Within MACE-MPA-0 (machine-learned potential), Ga substituting for Si in ZnSiPAs (space group Cc) (1 in 8) is found to have a substitutional energy of 0.0 eV.
Within r2SCAN meta-GGA, a thin film exposing the (111) face of TiH₂ (titanium dihydride) (about 8 Å thick) is found to have an electron work function of 4.1 eV.
Within DFT-LDA, Rb2SnI6 (space group Fm-3m) is found to have an incompressibility of 24 GPa.
Within MACE-MPA-0 (machine-learned potential), a neutral Li interstitial in HfZr3O8 (space group Pmm2) (24-atom cell, from the pure elements) is found to have an E_f of 0.8 eV.
A (112̄0) slab of ordered Ga₀.₅In₀.₅As₀.₅Sb₀.₅ (space group P3m1, #156) (4.4 Å film) was studied in MS2 (remark: doubtful: it includes the strain energy of another functional's geometry), where its γ_surf equals 0.4 J m⁻².
Within DFT (PBEsol), the (110) surface of TiRuTe (space group F-43m) (4.3 Å film) (remark: doubtful: the gap is so narrow that the bands may be crossed or inverted) is found to have a theoretical E_g^dir of 0.247 eV.
Within MACE-MPA-0+D3(BJ) (machine-learned potential), Hf₂ZrSe₆ (space group P3̄1m, #162) is found to have a volume of 24 Å3/atom.
Within DFT (PBEsol), Au₂CuSn (space group P4mm, #99) is found to have a theoretical E_gap of 0.0 eV.
Within DFT-LDA, MgZn3Cl8 (space group P1) is found to have a m_e* of 0.39 m_e.
MgSn₂O₅ (space group Cmcm, #63) was studied in rigid-ion Morse (force field), where its volume equals 13 Å3/atom.
Within DFT (PBE), a (112̄0) slab of ordered ZnS₀.₈Se₀.₂ (space group R3m, #160) (7.8 Å film) is found to have a mean nearest-neighbour (NN) spacing of 2.313 Å, a separation of the film's two opposite outermost atomic planes of 6.564 Å and a minimum distance between any two atoms of 2.280 Å.
Fe substituting for Al (site 1 of 3) in ZnAl6 (space group R-3m) (1 in 24) was studied in PET-OMat-S (machine-learned potential), where its substitutional energy equals -0.2 eV.